r²SCAN+rVV10 gives AgBiTe2 (space group P3m1) a K0 of 49 GPa.